C$_{3}$H$_{5}$NS$_{2}$ in No. 2 | OFR2 | theoretical energy gap: 2.89 eV
CaSrSb in No. 139 | PET-MAD-S 1.6 (machine-learned potential) | elastic modulus C$_{44}$: 24.82 GPa | Poisson's ratio (Voigt–Reuss–Hill average): 0.205 | longitudinal wave speed c$_{L}$ in a polycrystal: 4.204 km/s | polycrystalline transverse sound velocity: 2.561 km/s | Θ$_{D}$ (elastic): 259.6 K
Mn$_{6}$ZrGe$_{6}$ in No. 191, spin-parallel state | HSE06 (remark: doubtful) | degree of spin polarisation around E$_{F}$: -29.00 %
Al$_{3}$Ni$_{2}$Cr in No. 123 | r2SCAN (remark: not the ground state) | formation energy: -0.48 eV per atom